formula	system	functional	distance between the central Ga and the leaving O [Å]	magnitude of the imaginary frequency ν‡ [1/cm]	gallium–chlorine separation along the forming bond [Å]	forming bond–leaving group bond angle [°]
first transition state of Ga-O bond breaking in the aqueous etching of Ga2O3 by HCl (modeled with the Ga(OH)2(H2O)-OGa(OH)2(H2O) cluster)	3 further explicit waters, etchant at 1 mol/L, its parts already together, a path on which the metal first binds the new group; at this point: Ga-Cl forms and H transfer	B3LYP-D4/C-PCM	1.932	592	2.591	86